First-principles data

[GGA-PBE] TaW2N3 (P-6m2): lattice constant a = 2.900 angstrom, lattice parameter c = 8.670 angstrom
[GGA-PBEsol] NaLaO2 (sodium lanthanum oxide) (R-3m), Na-site Zn, 1 in every 7 substituted: lattice constant a = 3.660 angstrom, lattice parameter c = 16.37 angstrom, ΔV_atom/V_atom = -0.305 %
[GGA-PBE] GeSi2O6 (C2): lattice constant a = 8.804 angstrom, lattice constant b = 5.001 angstrom, lattice parameter c = 5.574 angstrom
[r²SCAN] ScTe (scandium monotelluride) (P63/mmc), Sc-site Y, doped with 6.25% yttrium: lattice constant a = 4.148 angstrom, lattice parameter c = 13.83 angstrom, average nearest-neighbor distance at the 6-coordinate dopant site = 3.026 angstrom, ΔV_atom/V_atom = 1.016 %
[GGA-PBEsol] Na2AgIn3S6 (C2/m): lattice constant a = 6.548 angstrom, lattice constant b = 11.33 angstrom, lattice parameter c = 6.848 angstrom
[GGA-PBEsol] Ga2Al2SbAs3 (P-4m2), Sb-site Se, 1 in every 4 substituted: lattice constant a = 4.099 angstrom, lattice parameter c = 11.57 angstrom, average nearest-neighbor distance at the 4-coordinate dopant site = 2.567 angstrom, ΔV_atom/V_atom = -0.610 %
[r²SCAN] HfZrTi2Si8 (Cm): lattice constant a = 7.197 angstrom, lattice constant b = 7.216 angstrom, lattice parameter c = 7.312 angstrom
[PBE+D3(BJ)] AgSbBr4 (P2/m): lattice constant a = 6.242 angstrom, lattice constant b = 4.060 angstrom, lattice parameter c = 7.128 angstrom, ρ = 5.053 g/cm³, mean distance to the closest neighbouring atom = 2.825 angstrom, β (conventional cell) = 91.94 degrees